Computed values

Calculations on the reaction O-H* + SiI4 → O-SiI3* + HI (first ligand exchange) on α-cristobalite SiO2(101) with 4.9 single silanols per nm² (1.63 nm² cell) with r²SCAN+rVV10 (remark: so low a frequency is only rough) yield a lower bound on the transition state's imaginary frequency of 33 cm-1.
Calculations on the etch step *GaBr2 + Br2(g) → *GaBr2-Br + Br (on 1 P), where Br is shared with Ga (Br2 splitting its Br-Br bond; once the site has reacted with 2 Br2) on uncovered GaP (110) crystal face (1.25 nm² cell) with r²SCAN+rVV10 (remark: the molecule first splits at other atoms; the saddle covers only a later part of the step; so low a frequency is only rough) yield a lower bound on the transition state's imaginary frequency of 58 cm-1.
Calculations on the reaction Cl* + AlMe2* → AlMe2Cl (ligand's removal by a reducing agent's fragment; following AlMe2Cl → AlMe2* + Cl*; the grafted Al is bonded to three Rh of the surface) on uncovered Rh(111) surface (0.99 nm² cell) with r²SCAN+rVV10 (remark: r2SCAN+rVV10's magnetism here may be an artefact) yield a lower bound on the transition state's imaginary frequency of 89 cm-1.
With r²SCAN+rVV10, we obtain for the etch step (*Ge)(*Si)GeCl2 + H(g) → (*Ge)GeHCl2 + *Si• (H• breaking the Ge-Si back bond, from the Ge side; once the site has reacted with 1 Cl2) on dimerized Si0.5Ge0.5(100)-(2×1) with all dimer atoms singly capped by chlorine (at a site with one Ge that starts bonded to Cl at 2.18, Cl at 2.27, Si at 2.44 and Ge at 2.52 Å, whose 2.44 Å bond breaks, 1.22 nm² cell) (remark: includes the strain of a crowded layer; one random arrangement of the alloy; so low a frequency is only rough) a lower bound on the transition state's imaginary frequency of 191 cm-1.
With r²SCAN+rVV10, we obtain for the reaction O-H* + Zr(OtBu)4 → O-Zr(OtBu)3* + tBuOH (first ligand exchange) on hydroxylated monoclinic ZrO2(-111), with 4.5 bridging OH per nm² (1.33 nm² cell) (remark: so low a frequency is only rough) a lower bound on the transition state's imaginary frequency of 154 cm-1.
With r²SCAN+rVV10, we obtain for the reaction NH2* + H2S → SH* + NH3 (surface group's replacement) on amorphous Si3N4 with 4.3 NH2 and 4.3 NH per nm² (1.16 nm² cell) (remark: one patch of a glass that a learned potential made; so low a frequency is only rough) a lower bound on the transition state's imaginary frequency of 140 cm-1.